Simulation summary

compound, symmetry, theory, DOS within ~0.4 eV of EF [states/eV per atom]
Si4Ge3Sn, "P3m1, No. 156", GFN1-xTB (tight binding), 0.110